{"formula": "clean (010) facet of β-Ga2O3", "case": "reaction Ga* + 3 HCl(g) + 2 PEt3(g) → Ga vacancy holding 3 H + GaCl3(PEt3)2(g) at a top Ga atom (originally bonded to 3 O), 1.37 nm² surface cell", "xc": "r2SCAN+rVV10", "remark": "not checked against measurements; the surface is metastable, as it has a lower form", "net reaction energy per atom removed [eV]": -6.38}
{"formula": "chlorinated monoclinic HfO2(-111), with 9.2 Cl per nm²", "case": "reaction Hf* + 4 Cl* + H2O(g) → Hf vacancy + HfCl3(OH)(g) + HCl(g) at a top Hf atom (originally bonded to 4 O and 3 Cl), 1.31 nm² cell", "xc": "RPBE//r2SCAN+rVV10", "remark": "r2SCAN+rVV10 missed its lab check on which materials etch; includes the strain of a crowded layer; may include a rearrangement of the surface", "net reaction energy per atom removed [eV]": -2.19}
{"formula": "LiF surface with (100) orientation", "case": "reaction Li* + F* + PEt3(g) → Li vacancy + LiF(PEt3)(g) at a top Li atom (originally bonded to 5 F), 1.18 nm² surface cell", "xc": "HSE06-D3(BJ)//r2SCAN+rVV10", "remark": "not checked against measurements", "net reaction energy per atom removed [eV]": 3.37}
{"formula": "β-ZrF4(100) with one added ZrF4 unit", "case": "reaction Zr* + 4 F* + 3 Si(CH3)3(OCH3)(g) → ZrF(OCH3)3(g) + 3 SiF(CH3)3(g) at the added Zr atom (originally bonded to 6 F), 1.54 nm² surface cell", "xc": "HSE06-D3(BJ)//r2SCAN+rVV10", "remark": "r2SCAN+rVV10 missed its lab check on which materials etch", "net reaction energy per atom removed [eV]": 1.31}